First-principles data

| formula | space group | system | method | remark | result |
|---|---|---|---|---|---|
| Sr2Pd4In3Ga | P-4m2 | Sr-site Ca, substitution level 1/8 | DFT-r2SCAN | - | DOS within ~0.4 eV of E_F 0.458 states/eV per atom |
| rutile VO2 | P42/mnm | Pb substituting for V, 1 in 8 | MS-B86bl | - | DOS within ~0.4 eV of E_F 0.329 states/eV per atom; spin polarization near E_F 97.03 %; total magnetic moment per cell 7 Bohr magnetons; largest local spin magnetic moment μ_spin 1.260 Bohr magnetons |
| Co5Cu2Al7 | P4/mmm | Al-site Zn (site 1 of 4), 14.3% Zn-doped | DFT (LDA) | - | DOS within ~0.4 eV of E_F 0.420 states/eV per atom |
| ZrTiMo2Si4 | Pmm2 | neutral Ti-site vacancy, calculated in a cell of 32 atoms | optPBE-vdW | - | DOS within ~0.4 eV of E_F 0.697 states/eV per atom |
| W2MoAl | Ama2 | Mo-site Nb, substitution level 1/8 | DFT-HSE06 | - | DOS within ~0.4 eV of E_F 0.306 states/eV per atom |
| TaPtSSe3 | P3m1 | - | rVV10 | - | DOS within ~0.4 eV of E_F 0.371 states/eV per atom |
| Ba2PdZn4Ge3 | C222 | Zn-site Al (site 3 of 3), substitution level 1/12 | DFT-r2SCAN | - | DOS within ~0.4 eV of E_F 0.273 states/eV per atom |
| YbSi3 | I4/mmm | - | DFT-r2SCAN | doubtful | DOS within ~0.4 eV of E_F 0.825 states/eV per atom |
| TaNbWCo9 | Amm2 | - | DFT-PBEsol | - | DOS within ~0.4 eV of E_F 0.943 states/eV per atom |
| MgRhCuSn | F-43m | Sn-site In, 7.69% In-doped | DFT-HSE06 | - | DOS within ~0.4 eV of E_F 0.324 states/eV per atom |
| In2TaNbN4 | P-6m2 | - | DFT-PBEsol | - | DOS within ~0.4 eV of E_F 0.109 states/eV per atom |
| Sc5Ag4Al | P4/mmm | - | DFT-PBEsol | - | DOS within ~0.4 eV of E_F 0.925 states/eV per atom |
| Ag5Al7 | Pm | - | DFT-PBEsol | - | DOS within ~0.4 eV of E_F 0.273 states/eV per atom |
| Nb4GaGe | P4/mcc | - | r2SCAN+SOC | - | DOS within ~0.4 eV of E_F 0.650 states/eV per atom |
| body-centered cubic tantalum | - | - | DFT-HSE06 | - | DOS within ~0.4 eV of E_F 1.099 states/eV per atom |
| TiNbAu8 | P4/m | - | MS1 | - | DOS within ~0.4 eV of E_F 0.497 states/eV per atom; spin polarization near E_F 33.71 %; largest local spin magnetic moment μ_spin 0.805 Bohr magnetons |
| LaGeI | P-3m1 | neutral interstitial O, calculated in a cell of 24 atoms | HSE06+D3(BJ) | - | DOS within ~0.4 eV of E_F 0.188 states/eV per atom |
| MgSc4Cu5 | P4/mmm | neutral Sc-site vacancy (site 1 of 2), calculated in a cell of 40 atoms | DFT (LDA) | - | DOS within ~0.4 eV of E_F 0.756 states/eV per atom |
| TaCu3 | P4/mmm | neutral Cu-site vacancy (8-fold site), calculated in a cell of 32 atoms | r2SCAN+D3(BJ)-ATM+SOC | - | DOS within ~0.4 eV of E_F 0.575 states/eV per atom |
| Pd2AsSe | P21/c | - | DFT-r2SCAN | - | DOS within ~0.4 eV of E_F 0.456 states/eV per atom |
| Ta2NbO6 | P4_2/mnm | - | r2SCAN+D3(BJ) | - | DOS within ~0.4 eV of E_F 0.283 states/eV per atom |
| YSc3Sb4 | Cmmm | Ca substituting for Sc (site 1 of 2), 1 in 12 | r2SCAN+rVV10 | - | DOS within ~0.4 eV of E_F 0.161 states/eV per atom |
| ZrTaIr2 | P4/mmm | - | DFT-HSE06 | - | DOS within ~0.4 eV of E_F 0.517 states/eV per atom |
| Pd12Ag3Ge | P4/mmm | - | DFT-PBEsol | - | DOS within ~0.4 eV of E_F 0.910 states/eV per atom |